A neutral Mo monovacancy in WMoS2Se2 (#156) (24-atom cell, from the pure elements) was studied in rev-vdW-DF2, where its ΔE_f equals 5.62 eV.
Within SCAN, a neutral Sn vacancy in SnSi2O6 (C2) (36-atom cell) is found to have a total spin moment m_s of the cell of 4 μB and a largest local spin magnetic moment μ_spin of 0.730 μB.
TaNbB2 (#38) was studied in GGA-PBEsol, where its average DOS within approximately ±0.2 eV of the Fermi level equals 0.221 states/eV per atom, its Fermi velocity averaged over the Fermi surface equals 6.093 10⁵ m/s, its Voigt–Reuss–Hill shear modulus equals 222.2 GPa, its VRH-averaged elastic modulus E equals 531.5 GPa, its polycrystalline Poisson's ratio ν (Hill average) equals 0.196 and its polycrystalline P-wave velocity equals 7.307 km/s.
The (11-20) facet of MgInAlO4 (#160) (4.9 Å film) was studied in SevenNet-l3i5 (machine-learned potential), where its surface energy equals 1.20 J m⁻².